AgAl<sub>3</sub> in Cmmm, neutral missing Al atom (next to 2 Ag and 10 Al), cell size N<sub>atoms</sub> = 32 by PBE => mean density of states in a window of roughly ±0.4 eV centred on E<sub>F</sub> 0.363 states/eV per atom
φ-AgIn<sub>2</sub> in I4/mcm by PBE => unit-cell parameter a 6.949 Å, c-axis length 5.817 Å, calculated density 7.979 g/cc, mean nearest-neighbor separation 2.972 Å, minimum interatomic distance 2.909 Å [experiment: a = 6.87, c = 5.6 Å (γ, CuAl2 type (C16))]
Al5Ga3As4Sb4 in Pm by PET-MAD-S 1.6 (machine-learned potential) => Hill-averaged shear modulus G<sub>H</sub> 33.13 GPa, E<sub>VRH</sub> 83.50 GPa, highest Γ-point phonon frequency of the simulation cell 365.6 cm⁻¹, ΔE<sub>mix</sub> vs. R3m Ga<sub>2</sub>AsSb and R3m Al<sub>2</sub>AsSb 12.77 meV per atom, ν (Hill average) 0.260, estimated Vickers hardness (empirical correlation) 5.003 GPa
Ba<sub>2</sub>SrTi<sub>3</sub>O<sub>9</sub> in Pm by WC (remark: doubtful: it includes the strain energy of another functional's geometry) => enthalpy of formation -3.20 eV per atom